Ga2PAs(110) slab (Pca2_1), 9.6 Å film
functional: HSE06
calculated smallest direct gap: 1.166 eV
measured: GaP0.5As0.5 (alloy, F-43m): smallest direct gap 2.04 eV (polycrystal, 1e+17 carriers per cm³, 300 K, electroreflectance)

Rh2ZnIn5 (P4_2/m)
functional: BEEF-vdW
density of states within about 0.4 eV of the Fermi level: 0.336 states/eV per atom

TiNbGe2Si2 (C2)
functional: rev-vdW-DF2
calculated band gap: 0.00 eV

RuCuCo2Al4 (I4/mmm)
functional: r2SCAN+SOC
density of states within about 0.4 eV of the Fermi level: 0.353 states/eV per atom

TiAu4 (C2/m), lithium dopant on a gold site, 1 in 24
functional: r2SCAN+SOC
remark: doubtful: it includes the strain energy of another functional's geometry
substitution energy: -0.67 eV

In10Sn4Bi (I4/m), neutral vacancy on the indium sublattice (10-fold site), 30-atom cell
functional: HSE06
remark: doubtful
density of states within about 0.4 eV of the Fermi level: 0.331 states/eV per atom

ScMnF5 (C2/c), neutral copper in an interstitial position, 28-atom cell
functional: PBEsol+DMFT
largest lasting moment of a d shell in the paramagnet: 4.920 μB
largest instantaneous moment of a d shell: 4.928 μB

Zr4TiC5 (R-3m), neutral nitrogen in an interstitial position, 30-atom cell, from the pure elements
functional: HSE06
remark: doubtful: it includes the strain energy of another functional's geometry
defect formation energy: 2.07 eV

Cd2HgZn3Te6 (Pm), neutral Cd vacancy (site 1 of 2), 24-atom cell, from the pure elements
functional: r2SCAN
defect formation energy: 2.61 eV

Sn6Ge5Si (P3m1), antimony dopant on a tin site (site 4 of 6), 1 in 24
functional: LDA
density of states within about 0.4 eV of the Fermi level: 0.209 states/eV per atom

BaCuZn2 (R3m)
functional: PBEsol
volume: 22.7 Å³ per atom

Fe5Co3 (P4/mmm), neutral vacancy on the cobalt sublattice (site 1 of 2), 32-atom cell
functional: PBEsol
density of states within about 0.4 eV of the Fermi level: 0.674 states/eV per atom
spin polarisation near the Fermi level: -26.91 %
net spin moment of the cell: 70.98 μB
largest spin moment on one atom: 2.766 μB

W5Mo3 (R32)
functional: EAM (force field)
shear modulus (Hill average): 127.3 GPa
Young's modulus (Hill average): 331.5 GPa
elastic constant C11: 441.7 GPa
elastic constant C12: 188.8 GPa
elastic constant C13: 209.1 GPa
elastic constant C33: 417.6 GPa

PtSe2 (R-3m), sheet, 2 layers
functional: optB88-vdW
electron affinity: 4.62 eV

ScAsTe, (010)-oriented film, about 8 Å thick (on the ordered crystal's own axes), with Bi for the outermost As
functional: PBEsol
work function: 4.25 eV

ZrNbV4 (F-43m), Ta substituting for V, 1 in 16
functional: rMS-RPBEl
density of states within about 0.4 eV of the Fermi level: 1.523 states/eV per atom

PtBiSb(001) slab (P2_13), 6.6 Å film
functional: PBEsol
surface energy: 0.76 J/m²

BaZnGa(11-20) slab (P6_3/mmc), 10.9 Å film
functional: TM
remark: doubtful: it includes the strain energy of another functional's geometry
surface energy: 0.81 J/m²

thortveitite-type scandium pyrogermanate, beryllium dopant on a germanium site, 1 in 6
functional: r2SCAN
substitution energy: 2.75 eV

Sr4Ag2Cu2Bi3As (Imm2)
functional: r2SCAN
energy of formation: -0.70 eV per atom

MnAsS4, neutral arsenic on the sulfur site (next to 1 As and 2 Mn) in a sheet, 36-atom cell
functional: HSE06
density of states within about 0.4 eV of the Fermi level: 0.156 states/eV per atom
spin polarisation near the Fermi level: -18.42 %
net spin moment of the cell: 13.81 μB
largest spin moment on one atom: 3.340 μB

UNI (P4/nmm), free-standing 2D crystal, 2 layers
functional: LDA
remark: doubtful
density of states within about 0.2 eV of the Fermi level: 1.908 states/eV per atom
spin polarisation near the Fermi level: 99.87 %

MgPt6Sn (P4/mmm), neutral Pt-on-Sn antisite, 32-atom cell, from the pure elements
functional: MACE-MPA-0 (machine-learned potential)
defect formation energy: 1.79 eV

Pt8AgPd3Ge4 (Cm)
functional: HISS+SOC
calculated band gap: 0.00 eV